trigonal InAl2As2Bi [P3m1] by HSE => computed energy gap 0.2 eV
hexagonal NbPt3 intermetallic [P6_3/mmc], at the lattice parameters of NbIr3 by DFT-LDA => computed energy gap 0.0 eV
cubic Cu7Te (copper telluride) [Fm-3m] by optB88-vdW => computed energy gap 0.0 eV
triclinic Sc4La3BiO12 (scandium lanthanum bismuth oxide) [P1], under biaxial strain of -1% in the (001) plane by HSE => computed energy gap 4.6 eV
La5AgS8 [I-4] by vdW-DF-cx => computed energy gap 1.6 eV
ZrTa2C [Cmmm], -1% biaxial strain in the (001) plane by DFT-LDA => computed energy gap 0.0 eV
PbGeS2 [R-3m] by HSE => computed energy gap 0.5 eV
rhombohedral Mg2Zn3STe4 [R3m], under biaxial strain of +1.5% in the (11-20) plane by CAM-B3LYP => computed energy gap 4.4 eV
tetragonal CsCl2 (cesium chloride) [I4/mmm], uniaxial strain ∥ [100]: -0.5% by TASK => computed energy gap 2.9 eV
tetragonal Pd3Au intermetallic [I4/mmm] by HISS (remark: doubtful: it relaxed to a cell whose proportions differ from the given one's by over 8%) => computed energy gap 0.0 eV
rhombohedral TaSe2H [R3m] by HSE06+D3(BJ) => computed energy gap 2.3 eV
orthorhombic BaCd2O3 (barium cadmium oxide) [Immm] by TASK => computed energy gap 1.4 eV
trigonal Hf2N2S [P-3m1], uniaxial strain ∥ [0001]: +2.25% by HSE => computed energy gap 1.4 eV
Ba2PdAuP2 [P-6m2], at 2 GPa by HSE => computed energy gap 0.0 eV
orthorhombic Ta2TiMo9 intermetallic [Immm] by HSE => computed energy gap 0.0 eV
orthorhombic HfTaPt4 intermetallic [Pmmm] by r²SCAN => computed energy gap 0.0 eV
trigonal SnPt2S4Se2 [P3m1], uniaxial strain ∥ [1-100]: -1.5% by DFT-LDA => computed energy gap 0.4 eV
monoclinic Nb5VMo2 intermetallic [C2], uniaxial strain ∥ [100]: -4.5% by r2SCAN+rVV10 => computed energy gap 0.0 eV
BaCu2HfS4 [I222], -1.2% uniaxial strain along [100] by HSE => computed energy gap 2.4 eV
trigonal Ta2Ru3C2N3 [P3m1] by optB88-vdW => computed energy gap 0.0 eV
tetragonal MnCuZn6 intermetallic [P4/mmm], under biaxial strain of +2% in the (001) plane by HSE => computed energy gap 0.0 eV
anatase TiO2 [I41/amd], +3% shear strain between [001] and [100] by DD-r2SCANH => computed energy gap 3.9 eV [lab value: unstrained TiO2 (anatase, I41/amd): band gap = 3.25 eV]
cubic Cu3Co intermetallic [Pm-3m] by r2SCAN+rVV10 => computed energy gap 0.0 eV
AgHg2GaTe4 [I-42m], -1.2% biaxial strain in the (001) plane by HSE => computed energy gap 0.6 eV
tetragonal La2Pd2O5 (lanthanum palladium oxide) [P4_2/m] by HSE => computed energy gap 2.9 eV
spinel CdIn2O4 [Fd-3m], uniaxial strain ∥ [001]: -1% by r²SCAN => computed energy gap 1.6 eV
YZrSn4 [F-43m] by HSE => computed energy gap 0.0 eV
rhombohedral In3GaTe6 (indium gallium telluride) [R3] by DFT-LDA => computed energy gap 0.0 eV
LaPtSi [I41md], -1.5% biaxial strain in the (001) plane by HSE => computed energy gap 0.0 eV [lab value: unstrained LaPtSi (tI12, I41md): band gap = 0 eV (a metal, no gap)]
monoclinic HfZrSnS6 (hafnium zirconium tin sulfide) [Cm], under biaxial strain of +1% in the (001) plane by CAM-B3LYP => computed energy gap 4.4 eV
CuFeSb [P4/nmm] by PBEsol+DMFT => computed energy gap 0.0 eV
SrRu2Si2 [I4/mmm] by GGA-PBEsol => computed energy gap 0.0 eV